DFT results

1. ordered YSc2Al0.5Ga0.5N4 (space group P1): WC (remark: doubtful: it includes the strain energy of another functional's geometry) enthalpy of mixing ΔH_mix from the Cm end members YSc2AlN4 and YSc2GaN4 0.724 meV per atom